transition-state theory on rev-vdW-DF2//r2SCAN+rVV10 predicts that the reaction O-H* + Mo(NMe2)4 → O-Mo(NMe2)3* + HNMe2 (Mo(NMe2)4 = tetrakis(dimethylamido)molybdenum) on amorphous WO3 with 4.1 OH per nm² (a model of tungsten's native oxide) (1.46 nm² cell, gas at 10 Pa) (remark: this method missed its lab check on sticking probabilities; a lower path may exist; one patch of a glass that a learned potential made) has a log10 of the reverse rate constant in s⁻¹ (250 °C) of 7.6 and a log10 of the reaction probability per collision (250 °C) of 0.0.
transition-state theory on r2SCAN+rVV10 gives the reaction Mo(CO)6 → Mo(CO)5* + CO* at a full inhibitor layer of CF3COOH (bound by CF3COOH → C2O2F3* + ½ H2; 5.6 per nm²) on bare TiN(100) (1.78 nm² cell, gas at 10 Pa) (remark: not checked against measurements; a surface atom is drawn up, over an unknown barrier; from a constrained structure, not a true saddle; the final products' energy is unknown; with estimated vibrations) a log10 of the net rate per site in s⁻¹, ignoring competing reactions (150 °C) of -53.0, a log10 of the net rate per site in s⁻¹, ignoring competing reactions (250 °C) of -43.2 and a log10 of the net rate per site in s⁻¹, ignoring competing reactions (350 °C) of -36.6.
transition-state theory on rev-vdW-DF2//r2SCAN+rVV10 predicts that the reaction MoCl5 → MoCl4* + Cl* at a full inhibitor layer of (dimethylamino)trimethylsilane (bound by SiMe3(NMe2) → SiC5H14N* + ½ H2; 2.2 per nm²) on bare Ru(10-10) surface (at a gas pressure of 10 Pa, in a 0.92 nm² simulation cell) (remark: not checked against measurements; its electronic state is in doubt; r2SCAN+rVV10's magnetism here may be an artefact; the product can fall back, so it assumes a further step that takes 1 s; with estimated vibrations) has a log10 of the net rate per site in s⁻¹, ignoring competing reactions (250 °C) of -3.8, a log10 of the net rate per site in s⁻¹, ignoring competing reactions (400 °C) of -2.9 and a log10 of the net rate per site in s⁻¹, ignoring competing reactions (550 °C) of -2.3.
optB88-vdW//r2SCAN+rVV10 gives (2,4-dimethylpentadienyl)(ethylcyclopentadienyl)ruthenium adsorbed on a full inhibitor layer of aniline (bound by aniline → C6H6N* + ½ H2; 5.4 per nm²) on bare Cu(111) surface (simulation cell cross-section 1.48 nm²) (remark: not checked against measurements) a molecular adsorption energy (negative if bound) of -0.66 eV.
transition-state theory on ωB97M-V//r2SCAN+rVV10 predicts that the reaction AlH3(NMe3) → AlH3* + NMe3 (AlH3(NMe3) = trihydrido(trimethylamine)aluminium) on amorphous SiO2 with 4.1 OH per nm² (1.45 nm² cell, gas at 10 Pa) (remark: r2SCAN+rVV10 missed its lab check on sticking probabilities; one patch of a glass that a learned potential made; the saddle may be that of another motion; the slab has a lower form) has a log10 of the net rate per site in s⁻¹, ignoring competing reactions (150 °C) of 0.7, a log10 of the net rate per site in s⁻¹, ignoring competing reactions (250 °C) of 1.4, a log10 of the net rate per site in s⁻¹, ignoring competing reactions (350 °C) of 1.6 and a log10 of the net rate per site in s⁻¹, ignoring competing reactions (450 °C) of 1.7.
transition-state theory on HSE06-D3(BJ)//r2SCAN+rVV10 predicts that the reaction Ru(acac)2(CO)2 → Ru(acac)2(CO)* + CO (Ru(acac)2(CO)2 = bis(acetylacetonato)dicarbonylruthenium) on hydroxylated monoclinic ZrO2(-111) with 4.5 bridging OH nm⁻² (at a gas pressure of 10 Pa, in a 1.33 nm² simulation cell) (remark: r2SCAN+rVV10 missed its lab check on sticking probabilities; crowded by its periodic images; includes a rearrangement of the surface; the adsorbed molecule has a nearly broken bond; with estimated vibrations) has a log10 of the rate constant of the reaction from the adsorbed state in s⁻¹ (250 °C) of -11.5.
transition-state theory on ωB97M-V//r2SCAN+rVV10 predicts that the reaction [C2H4S2]H* + Hf(NMe2)4 → [C2H4S2]Hf(NMe2)3* + HNMe2 (Hf(NMe2)4 = tetrakis(dimethylamido)hafnium) at a full inhibitor layer of 1,2-ethanedithiol (bound by ethanedithiol + NH2* → C2H5S2* + NH3; 3.4 per nm²), less one molecule per cell, on non-crystalline Si3N4 with 4.3 surface NH2 and 4.3 surface NH per square nanometer (at a gas pressure of 10 Pa, in a 1.16 nm² simulation cell) (remark: not checked against measurements; its edge-sharing tetrahedra may be unusually reactive; one patch of a glass that a learned potential made; the reference layer relaxed to a lower form; the slab has a lower form; with estimated vibrations) has a log10 of the net rate per site in s⁻¹, ignoring competing reactions (150 °C) of 4.0, a log10 of the net rate per site in s⁻¹, ignoring competing reactions (250 °C) of 2.9 and a log10 of the net rate per site in s⁻¹, ignoring competing reactions (350 °C) of 1.9.
transition-state theory on r2SCAN+rVV10 predicts that tetraisopropoxohafnium adsorbed on Si(100)-(2×1), with one H on each dimer atom (2.36 nm² cell) (remark: not checked against measurements) has a log10 of the rate constant of molecular desorption in s⁻¹ (150 °C) of 11.6.
r2SCAN+rVV10 predicts that Mo(CO)6 adsorbed on a full inhibitor layer of 1-octanethiol (bound by OctSH → C8H17S* + ½ H2; 6.1 per nm²), less one molecule per cell, on bare W(110) surface (simulation cell cross-section 1.48 nm²) (remark: not checked against measurements) has a molecular adsorption energy (negative if bound) of -0.34 eV.
transition-state theory on rev-vdW-DF2//r2SCAN+rVV10 predicts that the reaction Hf(OiPr)4 → Hf(OiPr)3* + OiPr* (Hf(OiPr)4 = tetraisopropoxohafnium) on bare Pt(111) surface (at a gas pressure of 10 Pa, in a 1.67 nm² simulation cell) (remark: this method missed its lab check on sticking probabilities; its electronic state is in doubt; the saddle may be that of another motion; with estimated vibrations) has a log10 of the rate constant of the reaction from the adsorbed state in s⁻¹ (250 °C) of 7.4.
optB88-vdW//r2SCAN+rVV10 predicts that the reaction [C4H9S]* + Ru(tmm)(CO)3 → [C4H9S]Ru(tmm)(CO)2* + CO (Ru(tmm)(CO)3 = tricarbonyl(trimethylenemethane)ruthenium) at a full inhibitor layer of butanethiol (bound by BuSH + F* → C4H9S* + HF; 4.2 per nm²) on amorphous HfO2 with 6.7 F per nm² (1.19 nm² cell) (remark: not checked against measurements; an unconfirmed saddle; one patch of a glass that a learned potential made; the slab has a lower form) has a transition-state energy (relative to the separated reactants) of 1.35 eV and an activation barrier (from the adsorbed state) of 2.23 eV.
rev-vdW-DF2//r2SCAN+rVV10 predicts that the reaction O-H* + MoO2(acac)2 → O-MoO2(acac)* + Hacac (MoO2(acac)2 = bis(acetylacetonato)dioxomolybdenum) at a full inhibitor layer of aniline (bound by aniline + OH* → C6H6N* + H2O; 4.5 per nm²), less one molecule per cell, on amorphous Al2O3 with 7.2 OH per 100 Å² of surface (simulation cell cross-section 1.11 nm²) (remark: not checked against measurements; a higher saddle may lie on the way; one patch of a glass that a learned potential made; the slab has a lower form; the top may be a constrained point on the way into the layer) has a transition-state energy (relative to the separated reactants) of 3.17 eV.
transition-state theory on optB88-vdW//r2SCAN+rVV10 predicts that the reaction [C4H11O3Si]H* + MoCl5 → [C4H11O3Si]MoCl4* + HCl at a full inhibitor layer of butyltrihydroxysilane (bound by Si(nBu)(OH)3 → SiC4H11O3* + ½ H2; 5.2 per nm²) on bare Mo(110) surface (at a gas pressure of 10 Pa, in a 1.54 nm² simulation cell) (remark: not checked against measurements; an unconfirmed saddle; each molecule is taken to wait as the bound ion; the adsorbed precursor is ionized, so this holds only at about one per cell; the reference layer relaxed to a lower form; with estimated vibrations) has a Arrhenius activation energy of the reaction from the adsorbed state (400 °C) of 1.56 eV and a log10 of the rate constant of the reaction from the adsorbed state in s⁻¹ (400 °C) of 0.3.
transition-state theory on rev-vdW-DF2//r2SCAN+rVV10 gives the reaction C6H6N* + H* → aniline at a full inhibitor layer of aniline (bound by aniline + OH* → C6H6N* + H2O; 3.3 per nm²) on (0001)-oriented hexagonal La2O3 with a hydroxyl-terminated surface carrying 10.0 OH sites per nm² (simulation cell cross-section 1.20 nm²) (remark: r2SCAN+rVV10 missed its lab check on layers' densities and losses; other bonds change too; the slab has a lower form; the surface has many forms, and lower ones may exist) a Arrhenius activation energy of desorption of the gaseous product (250 °C) of 0.71 eV and a log10 of the rate constant of desorption of the gaseous product in s⁻¹ (250 °C) of 11.1.
optB88-vdW//r2SCAN+rVV10 gives the reaction AlMe2(OiPr) → C5H12AlO* + H* (by C-H scission; AlMe2(OiPr) = isopropoxodimethylaluminium) on OH-terminated disordered RuO2 layer on Ru(0001) at 3.8 OH/nm², modelling native ruthenium oxide (simulation cell cross-section 1.57 nm²) (remark: r2SCAN+rVV10 missed its lab check on barriers; a lower, reacted state exists; its electronic state is in doubt; one patch of a glass that a learned potential made; other bonds change too; the adsorbed molecule has a nearly broken bond; the reference surface relaxed to a lower form) an activation barrier (from the adsorbed state) of 2.01 eV.